We ran GW (G0W0@PBE) on PbF2 [Fm-3m] and found that its theoretical Eg is 6.23 eV. In experiments on it, the band gap is 5.0 eV (cubic).
We ran MS2 on zinc-blende ZnTe and found that its theoretical Eg is 1.61 eV. Experimentally, it has a band gap of 2.2 eV (approximate).
When half-Heusler TiCoSb [F-43m] (at 2 GPa) is calculated with GW (G0W0@PBE), the theoretical Eg is 1.35 eV.
We ran GW (G0W0@PBE) on antifluorite Be2C (-1.6% biaxial strain in the (001) plane) and found that its theoretical Eg is 1.87 eV.
We ran GGA-PBE on C40 NbSi2 and found that its theoretical Eg is 0.00 eV. Measurements on it find a band gap of 0 eV (a metal, no gap).
We ran HSE06@PBE on antifluorite Rb2Se [Fm-3m] (+1.2% biaxial strain in the (001) plane) and found that its theoretical Eg is 2.60 eV.
We ran HSE06 hybrid DFT on fluorite CeO2 and found that its theoretical Eg is 3.51 eV. In the lab, it shows a band gap of 3.2 eV (bulk).
We ran r2SCAN meta-GGA on TiVSiGe [Cmm2] (on the lattice of TiNbSiGe) and found that its theoretical Eg is 0.00 eV.
When SnPb3Te4 [Pm-3m] is calculated with HSE06 hybrid DFT, the theoretical Eg is 0.34 eV.
When Hg2 S1 Te1 [R3m] is calculated with GGA-PBEsol, the theoretical Eg is 0.00 eV.
When zinc-blende AlAs [F-43m] (at 2 GPa) is calculated with GW (G0W0@PBE), the theoretical Eg is 1.98 eV. Experiment gives AlAs (F-43m) at ambient pressure a band gap of 2.16 eV (298 K).
We ran HSE06@PBE on Ba2BeN2 [I4/mmm] and found that its theoretical Eg is 1.72 eV.